| Crystal | Symmetry | Case | expt. | Functional | Remark | E$_{vac}$ − E$_{CBM}$ [eV] |
|---|---|---|---|---|---|---|
| AlSb | - | (110) facet, 10.9 Å film | electron affinity = 3.6 eV (single crystal, (110) face, 300 K) | GGA-PBE | - | 4.26 |
| B3 AlP | - | (110) facet, 3.9 Å film | - | revPBE+D3(BJ) | - | 3.63 |
| ordered Ga$_{0.5}$Al$_{0.5}$Sb | #160 | (11$\bar{2}$0) facet, 8.8 Å film | - | HSE06@PBE | - | 3.73 |
| In2SeS | R3m | sheet, 1 layer | - | r2SCAN+rVV10 | doubtful | 4.44 |
| low cristobalite (SiO$_2$) | - | (001) facet, 8.8 Å film | SiO2 (amorphous): electron affinity = 0.9 eV (298 K) | GGA-PBEsol | - | 4.57 |
| TaSiC$_2$ | #160 | (11$\bar{2}$0) facet, 6.4 Å film | - | GGA-PBE | - | 4.06 |
| InGa2P3 | Imm2 | (010) surface, 11.8 Å film | - | HSE06@PBE | - | 4.18 |
| AlN | - | (10$\bar{1}$0) facet, 13.6 Å film | AlN (P63mc): electron affinity = 1.9 eV | GGA-PBE | - | 2.95 |